CrTiF6 [P-1] by r2SCAN+U -> electric field gradient (EFG) V<sub>zz</sub> at chromium nuclei -1.23 ×10²¹ V/m², quadrupole asymmetry parameter for chromium 0.18, magnitude of C<sub>Q</sub>(Cr) 4.48 MHz, Cr NQR frequency ν<sub>NQR</sub> (highest line) 2.25 MHz, electric field gradient (EFG) V<sub>zz</sub> at titanium nuclei 8.79 ×10²¹ V/m², quadrupole asymmetry parameter for titanium 0.20
CaTi(BO<sub>3</sub>)<sub>2</sub> [R-3] by r2SCAN shifted to the HSE06 gap -> long-wavelength index of refraction 1.89, electronic dielectric constant 3.58, refractive index at a wavelength of 589 nm 1.93, static electronic birefringence 0.106, refractive-index anisotropy at 589 nm 0.115, Abbe coefficient 29
Na2TlPuI6 [R3] by r2SCAN+rVV10 -> n-type DOS effective mass 12 m0, effective density of states at the conduction band edge at 300 K 1.1e+21 cm⁻³, spacing of the two lowest conduction bands in the spin channel of the CBM 0.00 eV, opposite-spin CB edge relative to the overall CB minimum 1.72 eV, density-of-states mass m<sub>d</sub>* for holes 19 m0, effective density of states in the valence band at 300 K 2.1e+21 cm⁻³
TmCuS<sub>2</sub> [Pnma] by r2SCAN shifted to the HSE06 gap (remark: 4f levels left out) -> E<sub>onset</sub> (direct absorption, α = 1/μm) 3.00 eV, calculated offset of the absorption onset above the band gap 0.32 eV, E<sub>onset</sub> (direct absorption, α = 10/μm) 3.40 eV, linear absorption coefficient (direct transitions, 589 nm) 0.00 per μm, photovoltaic efficiency limit of a 0.5 μm film from direct optical transitions 4.1 %